Calculated properties

Formula	Case	Functional	Remark	Result
HCOO on Cp-precovered Rh(111) (1.3 Cp/nm²)	1.57 nm² cell	RPBE//rev-vdW-DF2	the same calculation in rev-vdW-DF2 missed its lab check on clean surfaces	formation energy relative to H2O(g), CH4(g) and H2(g) 1.98 eV
O vacancy near the interface of Hf0.5Zr0.5O2 on SiO2 on Si(001)	0.1 Å into the amorphous SiO2 from interface 2, the first interface of SiO2 with Hf0.5Zr0.5O2, at a site bonded to 1 Hf + 1 Si + 1 Zr, Fermi level at the VBM of Si, against O2 molecules	DFT-HSE06	one site in one model; not checked against measurements	formation energy of the defect with charge q = +1 5.18 eV; formation energy of the defect with charge q = 0 6.20 eV
Hf(MeCp)2 adsorbed on Si-terminated HfSi(210) (axes b < c < a)	-	r2SCAN+rVV10//rev-vdW-DF2	the same calculation in rev-vdW-DF2 missed its lab check	formation energy E_f with respect to solid hafnium and gaseous CH4 and H2 11.21 eV
V_O near the interface of amorphous Al2O3 deposited on monolayer MoS2	2.8 Å into the amorphous Al2O3 from interface 2, at a site bonded to 3 Al, Fermi level at the VBM of monolayer MoS2, against O2 molecules	HISS	one site in one model; a nearby site is lower; a lower state of another sort isn't counted; a lower structure may be missing; not checked against measurements	formation energy of the defect with charge q = +2 1.30 eV
V_O defect in the interface region of SiO2 on Ge(001)	1.7 Å into the amorphous SiO2 from interface 2, at a site bonded to 2 Si, Fermi level at the VBM of Ge, against O2 molecules	DFT-HSE06	one site in one model; not checked against measurements	formation energy of the defect with charge q = 0 5.52 eV
SiH3SiHSiH3 adsorbed on Si-terminated IrSi(011) (axes b < a < c) precovered with 4.4 PF3 per nm²	1.57 nm² cell	r2SCAN+rVV10//rev-vdW-DF2	the same calculation in rev-vdW-DF2 missed its lab check on clean surfaces; an adsorbate has partly split	reaction energy of formation from gaseous SiH4 and gaseous H2 -1.15 eV
hydrogen interstitial defect in a-In-Sn-O, In/Sn = 5/1	mean over sites, Fermi level at the conduction band minimum, against ½H2	DD-PBE0	a learned potential made the glass; not checked against measurements; some of its traps are shallow in r2SCAN, and may ionise in a larger cell	formation energy at charge -1 0.78 eV
Si on C's site near the interface of nitrided SiO2 on the polar faces of 4H-SiC	3.1 Å into the 4H-SiC from interface 2, the C face, (000-1), of 4H-SiC against nitrided SiO2, at a site bonded to 4 Si, Fermi level at the VBM of 4H-SiC, against Si and graphite	DFT-HSE06	one site in one model; not converged with the cell's size; not checked against measurements	formation energy of the defect with charge q = +1 2.92 eV
interstitial O2 in amorphous In-Zn-O (In:Zn = 1:2)	mean over sites beside voids, Fermi level at the conduction band minimum, against O2 gas	DFT-HSE06	a learned potential made the glass; not checked against measurements, and a related check on crystals missed; without dispersion	formation energy at charge 0 1.53 eV
SiH2Cl adsorbed on Co/Si-terminated CoSi(100) precovered with 0.6 iPr-dad per nm²	1.56 nm² cell, iPr-dad: 1,4-diisopropyl-1,4-diazabutadiene	rev-vdW-DF2	this method missed its lab check on clean surfaces	formation energy relative to SiH4(g), HCl(g) and H2(g) -2.43 eV
Ni(CH3C(CH2)CH3)Cl adsorbed on Al-terminated Ni2Al3(10-11)	-	RPBE//rev-vdW-DF2	the same calculation in rev-vdW-DF2 missed its lab check; some starts fell apart, so it may be short-lived	formation energy referenced to solid Ni and gas-phase CH4, HCl and H2 1.25 eV
interstitial O near the interface of amorphous HfO2 on amorphous InGaZn4O7	4.0 Å into the amorphous InGaZn4O7 from interface 2, bonded to 1 O at charge +2, bonded to 4 Zn at charge -2, Fermi level at the VBM of amorphous InGaZn4O7, against O2 molecules	DFT-HSE06	one site in one model; not converged with the cell's size; not checked against measurements	formation energy of the defect with charge q = +2 -1.28 eV; formation energy of the defect with charge q = +1 -0.18 eV